RuTi (Pm3̄m, No. 221), H trapped at a vacancy of Ti, H next to 2 Ru and 2 Ti / r2SCAN / closest H-Ru contact 1.81 Å / closest H-Ti contact 2.30 Å / distance from H to the nearest ideal Ti lattice site (vacant) 1.24 Å
H at the Σ7 (0001) twist grain boundary in hcp Ru, interstitial, 2.26 solute atoms per nm² / r2SCAN / smallest distance between an hydrogen atom and any ruthenium atom 2.00 Å / Q_Bader of solute H -0.24 e / change in grain boundary normal expansion with respect to the clean boundary 0.03 Å
interstitial H at the Σ9 (221)[1-10] symmetric tilt grain boundary in CsCl-type RuAl, 1.25 solute atoms per nm² / r2SCAN / smallest distance between an hydrogen atom and any ruthenium atom 1.77 Å / smallest distance between an hydrogen atom and any aluminum atom 2.01 Å / Q_Bader of solute H -0.37 e / change in grain boundary normal expansion with respect to the clean boundary 0.04 Å
RuSi (Pm-3m), H trapped at a vacancy of Ru, H next to 1 Ru and 4 Si / r2SCAN / closest H-Ru contact 1.64 Å / closest H-Si contact 2.10 Å / distance from H to the nearest ideal Ru lattice site (vacant) 1.22 Å